DFT results

sandwich of m-phase HfO2(010) between tungsten (110) slabs (oxygen content raised by 5.6 atoms per nm²), O atom (bonded to 1 Al at 1.89 Å, 1 W at 2.01 Å and 1 Hf at 2.09 Å; bonded to the added Al; 2.0 Å into the monoclinic HfO2(010) from the electrode's outer plane) at Al on Hf's site (3.0 Å into the monoclinic HfO2(010) from the electrode's outer plane) in a stack
functional: LAK ΔSCF on r2SCAN geometries
remark: atoms' shifts narrowly missed their lab check; one small model of the interface
O 1s BE shift vs. the same atom without the defect: -0.27 eV

a-SiO2 between two Mo(110) contacts (1.8 extra O/nm²), O atom (bonded to 3 Mo at 2.00 to 2.10 Å; 1.2 Å outside the electrode's outer plane) in a stack
functional: LAK ΔSCF on r2SCAN geometries
remark: atoms' shifts narrowly missed their lab check; one small model of the interface; the stack has a lower, rebuilt form; the shift's zero is unsure by a few tenths of an eV
oxygen 1s binding energy minus its average over the amorphous SiO2 region 3 to 5.5 Å away from the metal: -2.41 eV

elemental silver in #225, unsupported 1.42-nm-thick nanosheet with (111) faces, made, 6-monolayer film, J ∥ [10-1], 300 K
functional: PBEsol + non-self-consistent spin-orbit coupling on rescaled r2SCAN geometries
remark: not checked against measurements
conductance per unit width in the ballistic limit: 16.7 G₀/nm
ballistic electrical conductance divided by cross-section area: 0.923 ×10¹⁵ S/m²
ballistic conductance per unit area relative to bulk: 0.998
conductivity normalised by its bulk value at the same constant τ: 0.949

the reaction cyclo[CH(CH2CH3)CH2CH2CH2CH2]* → cyclo[C(CH2CH3)CH2CH2CH2CH2]* + H* on Rh(111)
functional: harmonic transition-state theory on optB88-vdW//rev-vdW-DF2
remark: the same calculation in rev-vdW-DF2 missed its lab check on barriers
base-10 logarithm of the forward reaction rate constant in s⁻¹ at 200 °C: 3.5
base-10 logarithm of the forward reaction rate constant in s⁻¹ at 300 °C: 5.1
base-10 logarithm of the forward reaction rate constant in s⁻¹ at 400 °C: 6.2
lg(k_rev/s⁻¹) at 300 °C, site-normalised, unit coverages: 7.1
log10 of the reactive sticking coefficient at 300 °C: -2.9

GaF3(01-12) at its fivefold site, reaction Ga(hfac)* + 2 F* → Ga vacancy + GaF2(hfac)(g) at a top Ga atom (originally bonded to 5 F), 2.01 nm² surface cell
functional: r2SCAN+rVV10
remark: not checked against measurements
etch product desorption energy: 4.95 eV

Si0.75Ge0.25(001)-(2×1) with H background coverage around the reaction site, fully strained to Si (−1.0%), reaction Ge2H6(g) → GeH3* + GeH3* (dissociative adsorption) at the two atoms of one dimer (bare Ge and bare Ge), 2.36 nm² surface cell
functional: r2SCAN+rVV10
remark: one random arrangement of the alloy
Ge-Ge distance at the transition state (a bond that the reaction forms, shorter of two): 2.70 Å
Ge-Ge distance at the transition state (a bond that the reaction forms, longer of two): 3.03 Å
transition-state interatomic distance of the Ge–Ge bond broken in the reaction: 2.60 Å
lower bound on the magnitude of the imaginary frequency at the transition state: 188 1/cm

the reaction ScCl2* → ScCl* + Cl* on Sc/Si-terminated ScSi(010) (axes c < a < b)
functional: harmonic transition-state theory on RPBE//rev-vdW-DF2
remark: the program warned about an electronic state; no saddle was found on the path
base-10 logarithm of the forward reaction rate constant in s⁻¹ at 200 °C: 3.3
base-10 logarithm of the forward reaction rate constant in s⁻¹ at 300 °C: 5.1
base-10 logarithm of the forward reaction rate constant in s⁻¹ at 400 °C: 6.4
lg(k_rev/s⁻¹) at 300 °C, site-normalised, unit coverages: 11.8

amorphous-phase Si4O5N2, reaction Si-N + HF → Si-F + H-N of one molecule with one Si-N bond, reaction at one 1.84 Å bond selected for a low product state, where the attacked Si has 3 O and 1 N ligands and the departing N binds 3 Si at 110° and 142° to that bond
functional: r2SCAN on r2SCAN+rVV10 geometries
remark: barely checked against measurements; a learned potential made the glass; probably about 0.2 eV too low, to judge by coupled cluster on molecules
TS energy (relative to the isolated molecule and bare glass): 0.35 eV
activation energy E_a from the lowest-energy pre-reaction state at the bond: 0.32 eV

isolated slab with 6 metal-atom layers built from bulk ferroelectric Pca21 ZrO2 in the (001) orientation, polar axis c, 1×2 cell, with 2 × (OH⁻ added on the positive face and H⁺ added on the negative face), doped with 2 N for O and 1 O vacancy per 53 Å² cell, dopants in the middle layers
functional: r2SCAN on r2SCAN+rVV10 geometries
remark: not checked against measurements; the doped film is only metastable; sensitive to the arrangement of H; its sign can depend on which middle layer the dopants took
change in vacuum-level offset upon doping (positive-polarization face minus negative-polarization face): 0.18 eV

substitutional C on one Si site 4.5 Å below the Si-terminated CoSi2(111) surface
functional: rev-vdW-DF2
remark: a whole plane shifted sideways, so it may depend on the slab's size; in this small cell a structure with slid planes lies lower
Δz of C from the topmost clean-surface atoms (positive outward): -4.53 Å
C displacement from the ideal lattice site: 0.77 Å
nearest-neighbor C–Co distance: 1.94 Å
nearest-neighbor C–Si distance: 2.16 Å
net Bader charge of C: -1.07 e
maximum host-atom displacement: 0.85 Å

interstitial oxygen in amorphous gallium zinc oxide (Ga:Zn = 1:1), where the defect of charge 0 is a peroxide species, first O coordinated to Ga at 1.91 Å and Zn at 2.00 Å, second to Ga at 1.89 Å and Zn at 2.32 Å, E_F at the bottom of the conduction band, with respect to 1/2 O2
functional: HSE06
remark: a learned potential made the glass; not checked against measurements, and a related check on crystals missed; a single hole may be bound too weakly; one site in one model; a lower form of another sort isn't counted
E_f (q = -1): 0.04 eV

SiCl2 adspecies on the Si termination of NbSi2(10-12)
functional: rev-vdW-DF2
adsorption-induced change in zero-point energy: 0.04 eV
adsorbate net charge from Bader charge analysis: -0.21 e
ΔΦ (after minus before adsorption) at one adsorbate per 1.53 nm²: 0.12 eV
highest harmonic wavenumber of the adsorbate: 511 1/cm

bare (100) facet of NiO, reaction Ni(OCH3)* + CH3OH(g) → Ni(OCH3)2* + H* (on O) at a top Ni atom (originally bonded to 5 O), 1.38 nm² surface cell
functional: rev-vdW-DF2//r2SCAN+rVV10
remark: not checked against measurements; another spin state is close in energy
reaction energy ΔE for taking up the ligand: -1.09 eV

zircon-type hafnium orthosilicate, oxygen vacancy, charge 0, atom: Hf with 7 O at 2.10 to 2.25 Å, 2.1 Å from the defect
functional: HSE06 ΔSCF on r2SCAN geometries
remark: such values missed their lab check, which had only other elements; the frozen core may make Hf's shifts 10 to 20% too large
Hf 4f BE shift vs. pristine crystal: -0.06 eV

process e⁻ + CH2SiH3 → SiH3⁻ + CH2 (DEA, gas phase), parent molecule: silylmethyl radical
functional: CCSD(T)//ωB97X-D3(BJ)
remark: not checked against measurements
thermodynamic energy threshold E_thr at 0 K: 2.76 eV

reaction Ti(N(CH3)2)2Cl2* → Ti(N(CH3)2)Cl2* + N(CH3)2* on N/Ti-terminated TiN(100)
functional: RPBE//rev-vdW-DF2
remark: this method puts whole depositions too far uphill
ΔE_rxn (species adsorbed separately): 0.57 eV